Computed values

crystal, symmetry, functional, result
Sc3SbTe2, C2/c, DFT-r2SCAN, density 5.526 g/cm³; mean distance to the nearest neighbour 2.907 Å; lattice constant a 7.224 Å; lattice constant b 12.50 Å; lattice constant c 7.228 Å; β of the conventional cell 109.6 °
monoclinic Ba2Mg4CoPt, Pm, DFT-r2SCAN, density 4.755 g/cm³; mean distance to the nearest neighbour 2.887 Å; lattice constant a 8.861 Å; lattice constant b 8.386 Å; lattice constant c 8.880 Å; β of the conventional cell 96.38 °
tetragonal copper tantalum selenide (Cu3TaSe4), I-42m, DFT-r2SCAN, density 6.543 g/cm³; mean distance to the nearest neighbour 2.415 Å; lattice constant a 5.607 Å; lattice constant c 11.10 Å; mean distance from the Ta site to its 4 nearest neighbours 2.430 Å
RbNa5As2, P3m1, DFT-PBEsol, density 2.581 g/cm³; mean distance to the nearest neighbour 3.012 Å; lattice constant a 5.079 Å; mean distance from the Na site to its first shell of neighbours 3.276 Å